First-principles data

r2SCAN+rVV10 run on 2H-molybdenum ditelluride (No. 194), Li_{Mo} defect (remark: this charge state isn't settled) finished: distance from the Li atom to its nearest neighbour, Te (charge -1) = 2.68 Å, displacement of the Li atom from the lattice site (charge -1) = 0.53 Å, distance from the Li atom to its nearest neighbour, Te (charge -2) = 2.71 Å, displacement of the Li atom from the lattice site (charge -2) = 0.30 Å